Calculated properties

1. monoclinic LiV2O6H in C2/c, no. 15: r2SCAN shifted to the HSE06 gap refractive index at 589 nm nearly normal to the ab plane 2.00, refractive index nb at 589 nm 2.12, index of refraction at 589 nm along a principal axis tilted 4° from a 2.13
2. monoclinic PaOAt3 in C2/m, no. 12: r2SCAN+rVV10 ⟨q_Bader⟩(Pa) 2.41 e, ⟨q_Bader⟩(O) -1.23 e, ⟨q_Bader⟩(At) -0.39 e
3. triclinic Ca11Si9As16 in P1, no. 1: DFT (r2SCAN) energy separation between the two highest valence bands 0.36 eV
4. triclinic C9H9N3O6 in P-1, no. 2: r2SCAN+rVV10 atomic volume 9.3 Å³ per atom
5. tetragonal Cu2ZnGaTe4 in I-42m, no. 121: r2SCAN+rVV10 N(EF) including spin-orbit coupling 0.43 per eV per atom
6. tetragonal Ba2CuTeO6 in I4/mmm, no. 139: r2SCAN shifted to the HSE06 gap n∞ 2.09, ε∞ 4.37, real part of the complex refractive index at 589 nm 2.19, zero-frequency electronic birefringence Δn(0) 0.134, birefringence at 589 nm 0.181, Abbe number Vd 12
7. cubic La5Fe3In2 in I213, no. 199: DFT (r2SCAN) atomic volume 26.8 Å³ per atom
8. monoclinic NiRh2Sn6 in P21/c, no. 14: DFT (r2SCAN) E_form -0.21 eV/atom
9. C7H9NO2 in P-1: r2SCAN+rVV10 ⟨q_Bader⟩(C) 0.29 e, ⟨q_Bader⟩(H) 0.19 e, ⟨q_Bader⟩(O) -1.19 e, ⟨q_Bader⟩(N) -1.34 e
10. cubic RaPb3Br8 in Pm-3m, no. 221: r2SCAN+rVV10 calculated direct band gap with SOC 2.52 eV
11. NaLa(SO4)2·H2O in P3121: DFT (r2SCAN) E_form -2.02 eV/atom
12. monoclinic Cs2GeB4S9 in C2, no. 5: r2SCAN+rVV10 E above hull 0.0 meV atom⁻¹, E_coh 4.45 eV/atom, density 2.81 g/cm3